First-principles data

Calculations on 1T-HfS₂ (+1.5% biaxial strain in the (0001) plane) with r2SCAN+D3(BJ) yield a strain energy of 5.220 meV per atom and a mean in-plane stress σ_∥ (positive = tensile) of 2.570 GPa.
Calculations on AlCsH₆NaRb [No. 216] (+1% biaxial strain in the (001) plane, other dimensions held) with SCAN yield a strain energy of 0.172 meV per atom and a mean in-plane stress σ_∥ (positive = tensile) of 0.610 GPa.
Calculations on InAl4PAs4 [R3m] (+3% biaxial strain in the (0001) plane) with DFT (PBEsol) yield a strain energy of 18.75 meV per atom and a mean in-plane stress σ_∥ (positive = tensile) of 4.122 GPa.
Calculations on CdI2-type S₂Si (+2.25% uniaxial strain along [11-20], other dimensions held) with PET-OMAD-S+D3(BJ) (machine-learned potential) yield a strain energy of 5.357 meV per atom and a stress along the uniaxial loading direction (positive for tension) of 4.483 GPa.